In₂MgSe₂Te₂ in C2, -2.4% (001) biaxial strain
functional: r²SCAN
reciprocal of the direction-averaged inverse hole effective mass: 0.295 m_0
elastic strain energy: 7.697 meV atom⁻¹
half-trace of the in-plane stress tensor (compression negative): -1.598 GPa

Zn₄S₂SeTe in P3m1
functional: r²SCAN
electron effective mass: 0.17 m_0

PdCs₂H₆ in Fm3̄m
functional: DFT-LDA
formation enthalpy: -0.38 eV per atom

PuOF (plutonium oxyfluoride) in P4/nmm
functional: PBEsol+U
magnetic moment: 1.67 μB/atom

Re₃Se₂Te₄ in P6̄m2
functional: HSEsol
largest atomic spin magnetic moment: 1.084 μB

Pt₂V₂S₆TeSe in P1, ferromagnetic
functional: HSE06+D3(BJ)
formation enthalpy: -0.74 eV per atom

SiSn in P3m1
functional: r²SCAN
electron effective mass: 0.14 m_0

Cs2AgRhF6 in Fm-3m
functional: PET-MAD-S 1.6 (machine-learned potential)
volume per atom: 17.4 Å3/atom